First-principles data

compound  space group  system  method  remark  electron work function [eV]  measured
MoC  P6₃/mmc  (101̄0) surface plane, film thickness 7.5 Å  PBEsol  -  4.65  MoC (phase not stated): work function 3.8 eV
CuAuSn  I4/mmm  (001) surface, 19.2 Å film  PBE  -  4.45  -
NbTaC2  P4/mmm  (110) surface, 8.9 Å film  PBEsol  -  3.60  -
RuPdSi4  R-3m  (11-20) surface, 6.0 Å film  PBE  doubtful: the cells may differ in a second way, such as a distortion that only some of them made, so their differences needn't come from the stated change  4.76  -
Ni₂GeSi  Pmc2₁  (010) surface plane, film thickness 16.9 Å  PBEsol  -  4.47  -
hcp Rh  P6₃/mmc  (0001) surface plane, film thickness 10.8 Å  PBEsol  -  5.34  Rh (Fm-3m): work function 4.72 eV (thermionic)
Nb₃ZrC₄  R3̄m  (112̄0) surface plane, film thickness 6.4 Å  r²SCAN  -  3.74  -
CdTi  P4/nmm  (100) surface plane, film thickness 5.7 Å  r²SCAN  -  3.71  -
GeSb2Se2Te2  R3m  sheet, 2 layers  LDA  doubtful  5.26  -
SnIn  C2/m  (010) surface plane, film thickness 5.1 Å  PBEsol  -  4.13  -
delta′-NbN  -  (101̄0) surface plane, film thickness 7.7 Å  PBE  -  3.61  NbN (phase not stated): work function 3.92 eV
InBi  -  (100) film, about 10 Å thick, with P for the outermost Bi  PBE  -  4.35  -
MoWSi₄  C2/m  (100) surface plane, film thickness 3.9 Å  PBE  -  4.45  -
MoW₂N₃  P6̄m2  (112̄0) surface plane, film thickness 4.3 Å  r²SCAN  -  4.32  -
Sr  Im3̄m  (311) surface plane, film thickness 9.4 Å  AM05  -  0.91  Sr (fcc, Fm-3m): work function 2.59 eV
Ni2GaAs  Pmn21  (010) surface, 10.9 Å film  vdW-DF2  -  4.31  -